Q: What does r2SCAN+U give for Ca4Mn3O7 in C2/m?
A: The volume per atom is 12.6 Å^3/atom.

Task: estimate the r2SCAN+U result for K2NiF5 in P4/mmm, No. 123.
Answer: volume per atom 16.1 Å^3/atom

Q: What does r2SCAN+rVV10 give for VNBr2 in Cmc21, No. 36 (nonmagnetic calculation)?
A: The volume per atom is 28.4 Å^3/atom.

Task: estimate the r2SCAN+U result for NaZr2VF11 in C2/m.
Answer: volume per atom 14.5 Å^3/atom

Task: estimate the DFT-r2SCAN result for YCoB4 in Cmmm.
Answer: volume per atom 9.5 Å^3/atom

Task: estimate the DFT-r2SCAN result for LaRh2Be2 in I4/mmm, No. 139.
Answer: volume per atom 15.8 Å^3/atom

Q: What does HSEsol give for K4NaAl5Te10 in I4/m?
A: The volume per atom is 30.6 Å^3/atom.

Q: What does DFT-HSE06 give for Li6NBrCl2 in C2/m?
A: The volume per atom is 17.2 Å^3/atom.

Q: What does DFT-r2SCAN give for Ac2MgS4 in Ama2, No. 40?
A: The volume per atom is 26.9 Å^3/atom.

Task: estimate the r2SCAN+rVV10 result for Ta2O3Cl4 in C2/m, No. 12.
Answer: volume per atom 22.8 Å^3/atom

Task: estimate the r2SCAN+U result for LiAgCrF6 in C2, No. 5.
Answer: volume per atom 11.9 Å^3/atom

Q: What does DFT-r2SCAN give for Ta3W2Si3C in P63/mcm, No. 193?
A: The volume per atom is 13.9 Å^3/atom.